{"compound": "Ti3InN", "space_group": "Cmmm", "system": "substitutional As on the N site, 1 in 6", "method": "WC", "density of states within about 0.4 eV of the Fermi energy [states/eV per atom]": 0.709}
{"compound": "Mg5Sb", "space_group": "Cmmm", "system": "(100) surface, 6.6 Å film", "method": "r²SCAN+D3(BJ)", "electron work function [eV]": 3.8}
{"compound": "VIr3", "space_group": "Pm-3m", "system": "substitutional W on the Ir site, 1 in 24", "method": "DFT-PBEsol", "substitution energy E_sub [eV]": 0.7}
{"compound": "Na4SnSe4", "space_group": "P-421c", "system": "(001) surface, 7.3 Å film", "method": "DFT-r2SCAN", "surface energy per unit area [J/m²]": 0.4}
{"compound": "La2TeH4", "space_group": "R-3m", "method": "DFT-PBEsol", "second-order elastic constant C13 [GPa]": 30.91, "second-order elastic constant C33 [GPa]": 129.1, "second-order elastic constant C44 [GPa]": 30.76, "Poisson's ratio (Voigt–Reuss–Hill average)": 0.250}
{"compound": "InAl5P2Bi3As", "space_group": "P1", "method": "DFT-PBEsol", "density [g/cc]": 5.205, "average nearest-neighbour interatomic distance [angstrom]": 2.509, "cell parameter a [angstrom]": 8.463, "b [angstrom]": 9.474, "cell parameter along the c axis [angstrom]": 9.494, "average distance from Bi to its 4 nearest neighbors [angstrom]": 2.724}
{"compound": "Hf2Pt2S3Se5", "system": "sheet", "method": "DFT-PBEsol", "remark": "doubtful", "VBM depth below vacuum [eV]": 5.4}
{"compound": "BaMg2Zn2Ge2", "space_group": "R-3m", "system": "substitutional Sb on the Ge site, 1 in 8", "method": "PET-MAD-S 1.6 (machine-learned potential)", "substitution energy E_sub [eV]": -0.1}